Computed values

Neutral Rh_Bi in MgRh2BiO6 (space group R3, no. 146) (40-atom cell) was studied in r²SCAN (remark: doubtful: the average over energy may be far from the value at the Fermi level itself, and can even change the other way), where its average DOS within approximately ±0.4 eV of the Fermi level equals 0.299 states/eV per atom.
Mg5CuNi2O8 (space group P4/mmm, no. 123) was studied in TASK (remark: doubtful), where its average DOS within approximately ±0.4 eV of the Fermi level equals 0.074 states/eV per atom, its spin polarization near the Fermi level equals 65.01 % and its largest atomic spin magnetic moment equals 1.689 μB.